DFT results

We ran r2SCAN-D4/SMD//B3LYP-D4 on the aqueous reaction H2O + H6N2O2Si2 (SMILES O[Si]1(O)N[SiH2]N1) → Si(OH)3(NHSiH2NH2) (pure water as a continuum only, non-dissociated solutes at 1 mol/L) (remark: checked against only a few measurements) and found that its Gibbs free energy of reaction at 25 °C is -98.2 kJ/mol.

We ran CCSD(T)//ωB97X-D3(BJ) on electron-impact ion-pair formation from gas-phase H2CN giving N⁺ and CH2⁻ (parent molecule: methaniminyl radical) (remark: not checked against measurements) and found that its reaction threshold energy from thermochemistry at 0 K is 20.16 eV.